Computed values

Formula & Space group & System & Functional & Electron affinity χ [eV] \\
\hline
Zr₂TiSnS₈ & - & sheet & HSEsol & 5.48 \\
MgCd2Zn2Te5 & R3m & (11-20) surface, 4.5 Å film & DFT-LDA & 3.21 \\